First-principles data

compound & symmetry & functional & calculated lowest direct bandgap [eV] \\
\hline
Cd$_5$MgTe$_5$S & Cm, #8 & HSE06 & 0.653 \\